DFT results

When a neutral Ta vacancy in TaNbC2 (P-6m2) (36-atom cell, from the pure elements) is calculated with PET-OMAD-S (machine-learned potential), the formation enthalpy is 4.88 eV. When ordered SrBrCl0.5I0.5 (P3m1) is calculated with LDA, the volume is 43.3 A^3/atom. When substitutional Hf on the Ta site in PbTa3 (Pm-3n) (site fraction 1/24) is calculated with PET-MAD-S 1.6 (machine-learned potential), the substitution energy is -0.33 eV. When titanium diantimonide (I4/mcm) is calculated with r²SCAN (remark: doubtful), the near-Fermi-level density of states (DOS, window half-width ≈ 0.2 eV) is 0.238 states/eV per atom. We ran PET-OMAD-S (machine-learned potential) on CdMg2S3Se3Zn3 (P31m) and found that its bulk modulus K is 58 GPa. When a neutral vacant Ta site (next to 6 N) in CMo2N3Ta2 (P3m1) (supercell of 32 atoms) is calculated with GGA-PBEsol, the near-Fermi-level density of states (DOS, window half-width ≈ 0.4 eV) is 0.423 states/eV per atom. Measurements on In2O3 (Ia-3) find an ionisation energy of 8.15 eV. We ran PBE+D3(BJ) on the (0001) surface of corundum-type In2O3 (R-3c) (9.7 Å film) and found that its ionization potential (IP) is 6.27 eV. When a CuLiO2(1 0 0) slab (C2/m) (film 7.5 angstroms in thickness) is calculated with HSEsol (remark: doubtful: the step to a band edge, which was taken from another method's bands, may not hold here), the calculated E_gap is 2.14 eV. When the (0001) surface of hcp Rh (P63/mmc) (8.8 Å film) is calculated with LDA, the near-Fermi-level density of states (DOS, window half-width ≈ 0.2 eV) is 2.078 states/eV per atom. When the (1 1 1) face of vacancy-ordered double perovskite rubidium hexabromostannate(IV) (Fm-3m) (film 19.1 angstroms in thickness) is calculated with LDA, the electron affinity (EA) is 5.29 eV. When Li4NaAg3S4 (P-43m) is calculated with GGA-PBE, the orientationally averaged effective hole mass (harmonic average) is 0.486 m₀, the shear modulus (VRH average) is 16.90 GPa, the VRH Young's modulus is 45.25 GPa, the max. Γ phonon freq. (computed cell) is 317.8 cm^-1 and the mixing enthalpy with respect to F-43m LiAgS and F-43m LiNaS is 2.081 meV/atom. We ran GGA-PBE on ordered In1.5Ga0.5O3 (R3) and found that its effective mass of electrons is 0.15 m₀. We ran r²SCAN on the (001) surface of Na4IrO4 (I4/m) (7.1 Å film) and found that its electron affinity (EA) is 3.22 eV. We ran PET-OMAD-S (machine-learned potential) on substitutional P on the C site in CGeSi2 (P6_3mc) (site fraction 1/8) and found that its substitution energy is -0.64 eV. We ran GGA-PBE on a neutral vacant Ga site (site 2 of 3) in Al2Ga3InN6 (P3m1) (supercell of 36 atoms) (remark: doubtful: the moment doesn't fit the electron count, so bands are partly filled on this k-mesh) and found that its net μ_spin per cell is 2.881 Bohr magnetons and its highest spin moment of any atom is 0.472 Bohr magnetons. We ran LDA on tetragonal AISe and found that its calculated gap between the highest occupied and lowest unoccupied levels is 0.024 eV. We ran LDA on ScNi6C2S2 (Pm) and found that its near-Fermi-level density of states (DOS, window half-width ≈ 0.4 eV) is 0.543 states/eV per atom. We ran GGA-PBE on neutral antisite Te on the Bi sublattice (site 2 of 3) in a sheet of Bi3SbSe2Te4 (supercell of 20 atoms) (remark: doubtful: the moment doesn't fit the electron count, so bands are partly filled on this k-mesh) and found that its net μ_spin per cell is 0.556 Bohr magnetons and its highest spin moment of any atom is 0.088 Bohr magnetons. We ran PBEsol+U on a Ba2CuO3(0 0 1) slab (Immm) (film 12.9 angstroms in thickness) and found that its E_vac − EF is 1.75 eV. We ran SCAN on a sheet of BiVS2Se2 (Pm) (2 layers) (remark: doubtful) and found that its near-Fermi-level density of states (DOS, window half-width ≈ 0.2 eV) is 0.157 states/eV per atom. When neutral antisite Zn on the In sublattice (4-fold site) in rhombohedral zinc thioindate (28-atom supercell, referenced to the pure elements) is calculated with r²SCAN+D3(BJ), the formation enthalpy is 0.09 eV. We ran revTPSS on an AsP(11-20) slab (R3m) (film 12.7 angstroms in thickness) and found that its ionization potential (IP) is 4.80 eV. When an ultrathin sheet of S3SeSnTa (Pm) (2 layers thick) is calculated with PBE+D3(BJ), the near-Fermi-level density of states (DOS, window half-width ≈ 0.2 eV) is 0.389 states/eV per atom. We ran GGA-PBEsol on the (110) surface of MnFeNi2 (Pmmm) (6.0 Å film) (remark: not the ground state) and found that its E_vac − EF is 4.85 eV. We ran GGA-PBEsol on In substituting for Cr in Li2Cr3TeO8 (R-3m) (1 in 6) and found that its substitution energy is 1.42 eV. When a (0001)-oriented film of cadmium metastannate (approximately 15 Å thick, indexed in the ordered unit cell, with Sr on the outermost Cd sites) is calculated with HSE06@PBE, the ionization potential (IP) is 4.36 eV. When a (0001) film of MgTiO3 (about 9 Å thick, with Ge for the outermost Ti) is calculated with HSE06, the ionization potential (IP) is 8.31 eV. When neutral antisite In on the Sb sublattice (next to 2 Ga and 2 In) in ordered In0.625Ga0.25Al0.125Sb (Amm2) (32-atom supercell, referenced to the pure elements) is calculated with r²SCAN+D3(BJ)-ATM (remark: doubtful: it includes the strain energy of another functional's geometry), the formation enthalpy is 1.46 eV. As measured, ZrO2 (monoclinic, P21/c) has a mean surface energy of 1.9 J/m² (surface enthalpy, derived from experimental data). When a zirconium(IV) oxide(0 1 0) slab (Pnma) (film 6.8 angstroms in thickness) is calculated with rigid-ion Morse (force field), the E_surf is 2.49 J m-2. When an ultrathin sheet of ordered As2Se1.5S1.5 is calculated with MACE-MPA-0 (machine-learned potential), the E_mix (reference: As2Se3 and As2S3 sheets of the same type) is 7.631 meV/atom. We ran PBE+D3(BJ) on substitutional As on the Se site (site 1 of 3) in MoNbSSe3 (P3m1) (site fraction 1/12) and found that its lattice constant a is 3.323 Å, its c-axis length is 12.29 Å, its average distance from the impurity site to the 3 nearest atoms is 2.548 Å and its ΔV_atom/V_atom is -0.992 %. When substitutional Nb on the Re site in rhenium(VI) oxide (P6_322) (biaxial ε∥ = +1.5% on (0001), 25% Nb) is calculated with GGA-PBE, the near-Fermi-level density of states (DOS, window half-width ≈ 0.4 eV) is 0.257 states/eV per atom.